Q: What does RS-DDH give for a gallium-for-indium substitution (GaIn) in rhombohedral indium aluminum antimonide InAl6Sb7 (R3m, rhombohedral) (1/4 substitution)?
A: The theoretical widest gap near the Fermi level is 1.387 eV and the theoretical gap between filled and empty levels is 1.387 eV.

Task: estimate the HSE result for a sodium-for-yttrium substitution (NaY) (site 1 of 2) in cubic yttrium sesquioxide (Ia-3, cubic) (1/16 substitution).
Answer: theoretical widest gap near the Fermi level 4.996 eV, theoretical gap between filled and empty levels 0.000 eV, net spin moment of the cell 2 μB and largest spin moment on one atom 0.227 μB
When undoped Y2O3 (Ia-3) is measured, the band gap is 5.6 eV (approximate).

Q: What does r²SCAN give for Sb substituting for Te (site 3 of 8) in W2MoVTe8 (P3m1) (1 in 24)?
A: The theoretical widest gap near the Fermi level is 0.245 eV and the theoretical gap between filled and empty levels is 0.245 eV.

Task: estimate the HISS result for a fluorine-for-oxygen substitution (FO) in trigonal FrAsTeO6 (P312, trigonal) (1/18 substitution) (remark: doubtful: the cell isn't fully relaxed).
Answer: theoretical widest gap near the Fermi level 2.218 eV, theoretical gap between filled and empty levels 2.156 eV, net spin moment of the cell 1 μB and largest spin moment on one atom 0.182 μB

Q: What does DD-PBE0 give for an iodine-for-chlorine substitution (ICl) in tetragonal SnCs2Cl4Br2 (I4/mmm, tetragonal) (1/16 substitution)?
A: The theoretical widest gap near the Fermi level is 4.526 eV and the theoretical gap between filled and empty levels is 4.526 eV.

Q: What does HISS give for Ga substituting for Pd (site 2 of 2) in Pd2P2O7 (C2/c) (1 in 8)?
A: The theoretical widest gap near the Fermi level is 2.935 eV, the theoretical gap between filled and empty levels is 2.935 eV, the net spin moment of the cell is 1 μB and the largest spin moment on one atom is 0.828 μB.

Q: What does DD-PBE0 give for a neutral vacancy on the sulfur sublattice (VS) (site 4 of 5) in triclinic Cd3Pb4S5Te2 (P1, triclinic) (supercell size: 28 atoms)?
A: The theoretical widest gap near the Fermi level is 0.834 eV and the theoretical gap between filled and empty levels is 0.834 eV.

Q: What does AM05 give for an arsenic-for-nitrogen substitution (AsN) (site 1 of 3) in monoclinic yttrium scandium indium nitride Y2Sc3InN6 (C2, monoclinic) (1/18 substitution)?
A: The theoretical widest gap near the Fermi level is 0.359 eV and the theoretical gap between filled and empty levels is 0.359 eV.

Task: estimate the HSE result for Rb2MnCl4 (I4/mmm).
Answer: theoretical widest gap near the Fermi level 5.258 eV, theoretical gap between filled and empty levels 5.258 eV and largest spin moment on one atom 4.591 μB
Experiment gives it an ordered moment of 4.4 μB (tetragonal, for Mn, 4.2 K).

Q: What does HSE give for Sb substituting for S (site 2 of 2) in ScIn3S6 (R3) (1 in 18)?
A: The theoretical widest gap near the Fermi level is 0.705 eV and the theoretical gap between filled and empty levels is 0.000 eV.

Task: estimate the RS-DDH result for a rubidium-for-strontium substitution (Rb_Sr) (6-fold site) in rhombohedral strontium orthovanadate (R-3m, rhombohedral) (1/12 substitution).
Answer: theoretical widest gap near the Fermi level 4.965 eV, net spin moment of the cell 1 μB and largest spin moment on one atom 0.078 μB
Measurements on undoped Sr3V2O8 (rhombohedral, R-3m) find an optical gap of 3.85 eV (fundamental absorption boundary, optical absorption).

Q: What does HSE give for a tungsten-for-silicon substitution (WSi) in orthorhombic CZSiS (1/4 substitution)?
A: The theoretical widest gap near the Fermi level is 1.608 eV, the theoretical gap between filled and empty levels is 1.608 eV and the net spin moment of the cell is 2 μB.
Experiment gives undoped Cu2ZnSiS4 (orthorhombic, wurtzite-derived, Pmn21) a band gap of 3.25 eV.

Q: What does HSE give for GaAl3B4CN7 (P1) (far pair) (remark: doubtful: the cells may differ in a second way, such as a distortion that only some of them made, so their differences needn't come from the stated change)?
A: The theoretical widest gap near the Fermi level is 2.387 eV and the theoretical gap between filled and empty levels is 0.000 eV.

Q: What does vdW-DF-cx give for an arsenic-for-selenium substitution (AsSe) (next to 3 Bi) in trigonal calcium bismuth selenide Ca2Bi2Se5 (P-3m1, trigonal) (20% As-doped)?
A: The theoretical widest gap near the Fermi level is 0.546 eV and the theoretical gap between filled and empty levels is 0.000 eV.

Q: What does r²SCAN0 give for rhombohedral gallium aluminum phosphide GaAl6P7 (R3, rhombohedral)?
A: The theoretical widest gap near the Fermi level is 3.138 eV and the theoretical gap between filled and empty levels is 3.138 eV.

Q: What does HISS give for a neutral vacancy on the tin sublattice (VSn) (site 1 of 5) in orthorhombic tin zinc oxide Sn7ZnO8 (Amm2, orthorhombic) (supercell size: 32 atoms)?
A: The theoretical widest gap near the Fermi level is 1.507 eV and the theoretical gap between filled and empty levels is 0.154 eV.

Task: estimate the r²SCAN+D3(BJ)-ATM result for K2ZrF6 (C2/c).
Answer: theoretical widest gap near the Fermi level 6.497 eV and theoretical gap between filled and empty levels 6.497 eV

Q: What does HSE give for a niobium-for-tin substitution (NbSn) in tetragonal magnesium copper tin telluride MgCu2SnTe4 (I-42m, tetragonal) (1/4 substitution)?
A: The theoretical widest gap near the Fermi level is 0.797 eV, the theoretical gap between filled and empty levels is 0.797 eV, the net spin moment of the cell is 1 μB and the largest spin moment on one atom is 0.850 μB.

Q: What does mTASK give for Cd substituting for Ag (site 2 of 4) in Ag4HgGe2S7 (Cc) (1 in 8)?
A: The theoretical widest gap near the Fermi level is 1.389 eV and the theoretical gap between filled and empty levels is 0.000 eV.

Q: What does AM05 give for monoclinic magnesium hafnium titanium nitride Mg3Hf2TiN6 (C2/m, monoclinic)?
A: The theoretical widest gap near the Fermi level is 0.727 eV and the theoretical gap between filled and empty levels is 0.727 eV.

Task: estimate the HSE result for rhombohedral indium gallium phosphide InGaP2 (R3m, rhombohedral).
Answer: theoretical widest gap near the Fermi level 1.531 eV and theoretical gap between filled and empty levels 1.531 eV
Experimentally, InGaP2 (phase not stated) has a band gap of 1.8 eV.

Q: What does HSE give for a barium-for-rubidium substitution (BaRb) in α-rubidium azide (1/8 substitution)?
A: The theoretical widest gap near the Fermi level is 5.005 eV and the theoretical gap between filled and empty levels is 0.000 eV.

Task: estimate the HSE result for orthorhombic lithium rhodium hydride Li3RhH4 (Cmcm, orthorhombic).
Answer: theoretical widest gap near the Fermi level 1.060 eV and theoretical gap between filled and empty levels 1.060 eV

Task: estimate the mBEEF result for a neutral vacancy on the lead sublattice (VPb) (next to 3 S and 3 Se) in monoclinic Pb5S2Se3 (C2/m, monoclinic) (supercell size: 30 atoms).
Answer: theoretical widest gap near the Fermi level 1.044 eV and theoretical gap between filled and empty levels 0.000 eV

Q: What does B1WC give for Lu substituting for Sb (site 1 of 2) in GeSb2Te4 (R3m) (1 in 8)?
A: The theoretical widest gap near the Fermi level is 0.682 eV and the theoretical gap between filled and empty levels is 0.682 eV.

Task: estimate the HSE result for triclinic InNiLa3SbS6 (P1, triclinic) (middle impurity pair) (remark: not the ground state).
Answer: theoretical widest gap near the Fermi level 1.184 eV, theoretical gap between filled and empty levels 1.184 eV, net spin moment of the cell 4 μB and largest spin moment on one atom 1.516 μB

Q: What does HSE give for a bromine-for-iodine substitution (BrI) in orthorhombic HgAgSI (P2_12_12_1, orthorhombic) (1/8 substitution)?
A: The theoretical widest gap near the Fermi level is 2.561 eV and the theoretical gap between filled and empty levels is 2.561 eV.

Task: estimate the rVV10+U result for a phosphorus-for-sulfur substitution (PS) (site 1 of 2) in rhombohedral chromium disulfide (R3m, rhombohedral) (1/32 substitution).
Answer: theoretical widest gap near the Fermi level 0.333 eV and theoretical gap between filled and empty levels 0.000 eV

Task: estimate the WC result for a tellurium-for-phosphorus substitution (TeP) (next to 1 B) in trigonal AlGaBP3 (P3m1, trigonal) (1/27 substitution).
Answer: theoretical widest gap near the Fermi level 0.852 eV and theoretical gap between filled and empty levels 0.000 eV

Task: estimate the r²SCAN result for monoclinic SnSi6Ge7 (Cm, monoclinic).
Answer: theoretical widest gap near the Fermi level 0.545 eV and theoretical gap between filled and empty levels 0.545 eV

Task: estimate the HSE result for Mg4Sn3Ge3O16 (P3m1).
Answer: theoretical widest gap near the Fermi level 4.199 eV and theoretical gap between filled and empty levels 4.199 eV

Q: What does r²SCAN give for Se substituting for Ge in antifluorite Mg2Ge (Fm-3m) (1 in 16)?
A: The theoretical widest gap near the Fermi level is 0.324 eV and the theoretical gap between filled and empty levels is 0.000 eV.
Experiment gives undoped Mg2Ge (antifluorite, Fm-3m) a band gap of 0.54 eV (298 K, indirect).